Computed values

When a neutral interstitial N atom (N(i)) in UPd5Al2 [Fmmm] (32-atom simulation cell) is calculated with DFT-PBEsol, the maximum host-atom displacement is 0.220 Å. When AuCu4 [Immm] is calculated with r2SCAN+D4, the formation energy from the elements is 0.00 eV per atom. When the (10-11) face of α-quartz GeO<sub>2</sub> [P3<sub>1</sub>21] (6.9 Å film) is calculated with hybrid DFT (HSE06), the surface energy σ is 1.29 J/m^2. When NbMo<sub>8</sub> [I4/mmm] is calculated with hybrid DFT (HSE06), the N(E) within ~0.4 eV of E<sub>F</sub> is 0.446 states/eV per atom. We ran DFT (r2SCAN) on the (1 1 0) face of Mg<sub>5</sub>AgSn<sub>4</sub> [P4/mmm] (7.0 Å film) and found that its average distance from each atom to its closest neighbor is 3.039 Å, its z<sub>max</sub> − z<sub>min</sub> of the slab's atomic positions is 5.032 Å and its shortest interatomic contact is 2.755 Å. When the (1 0 1) face of Ti<sub>3</sub>FeIr<sub>2</sub> [P4/mmm] (14.0 Å film) is calculated with PET-OMat-S (machine-learned potential), the surface energy σ is 2.34 J/m^2. When OSSb2Se [C2/m] is calculated with r2SCAN+D3(BJ), the incompressibility is 30 GPa. When the neutral H interstitial in W<sub>3</sub>VS<sub>5</sub>Se<sub>3</sub> [P3m1] (36-atom cell) is calculated with r2SCAN+D3(BJ), the maximum host-atom displacement is 0.066 Å.